NiAu7 in Fm-3m, neutral Au vacancy (next to 12 Au), 32-atom cell / r2SCAN / mean outward shift of the defect site's first shell of neighbours: -0.061 Å / largest shift of a host atom: 0.061 Å